Compound & Space group & System & Functional & Remark & Surface formation energy [J/m^2] \\
\hline
Hf4ZrC2N3 & I4mm, no. 107 & (110) face, 4.6 Å film & HISS & doubtful: it includes the strain energy of another functional's geometry & 1.86 \\
Mn4FePtNi4 & P4/m, no. 83 & (110) face, 9.4 Å film & r2SCAN & - & 1.94 \\
Mg4AgGa5 & P4/mmm, no. 123 & (101) face, 8.9 Å film & r2SCAN-L & doubtful: it includes the strain energy of another functional's geometry & 0.73 \\
Pd4P & I4_1/a, no. 88 & (110) face, 7.2 Å film & r2SCAN & - & 1.38 \\
Fe2Pd6Cu & Fmmm, no. 69 & (100) face, 3.9 Å film & HSE06 & doubtful: it includes the strain energy of another functional's geometry & 1.55 \\
MgLaPt4Al2 & R-3m & (11-20) surface, 6.4 Å film & r2SCAN+rVV10 & - & 1.59 \\
Ru4Rh3 & P6_3/m, no. 176 & (0001) face, 10.7 Å film & HSE06 & doubtful: it includes the strain energy of another functional's geometry & 2.75 \\
YNbSi & P4/nmm, no. 129 & (100) face, 5.9 Å film & HSE06 & doubtful: it includes the strain energy of another functional's geometry & 1.97 \\
WPt2 & Cmcm, no. 63 & (001) face, 4.5 Å film & r2SCAN+SOC & - & 2.07 \\
ThCr2Si2-type BaRh2As2 & I4/mmm & (101) surface, 11.5 Å film & PET-MAD-S 1.6 (machine-learned potential) & - & 0.90 \\
Ru4FeIr4 & I4/mmm, no. 139 & (101) face, 3.4 Å film & r2SCAN & doubtful & 3.03 \\
KCaBr3 & R-3, no. 148 & (11-20) face, 7.6 Å film & PBEsol & - & 0.19 \\
MoFe2Pt3 & P4/mmm & (101) surface, 10.5 Å film & WC & doubtful: it includes the strain energy of another functional's geometry & 2.71 \\
V4Fe5Al & P4/mmm, no. 123 & (110) face, 4.0 Å film & r2SCAN+rVV10 & doubtful: it includes the strain energy of another functional's geometry & 2.44 \\
LaNbO4 & P2/c, no. 13 & (010) face, 11.3 Å film & HSE06 & - & 1.01 \\
CaAlSiN3 & P2_1, no. 4 & (100) face, 14.7 Å film & N12-SX & doubtful: it includes the strain energy of another functional's geometry & 1.59 \\